* F6FrInMg (No. 74): DFT-HSE06 computed E_g 6.8 eV
* AcCsGeS4 (No. 11): DFT-HSE06 computed E_g 3.5 eV